According to an optimally tuned hybrid (PBE-based), MgZnSi2O6 in Pbca has a tuned short-range exact-exchange admixture of 35.7 % and a spatial spread of the Wannier orbital on which the hybrid functional is tuned of 0.84 Å².

At the r2SCAN level, intermetallic NbCoSn in F-43m shows an E_f of -0.3 eV/atom.

At the r2SCAN level, Mg2NCl in I-42d shows a modulus of rigidity (G) of 27.3 GPa and an elastic modulus of 71.5 GPa.

According to HSE06, calcium indium oxide (CaIn2O4) in Fd-3m has a magnetization M of 0.0 μB per atom.